{"formula": "zincblende BP", "sg": "F-43m", "case": "C at an interstitial site, uncharged", "xc": "PBEsol", "remark": "from a small supercell, whose images affect the defect strongly", "d(C–B) to the closest B atom [angstrom]": 1.44, "d_C–P (2 nearest P) [angstrom]": 1.71}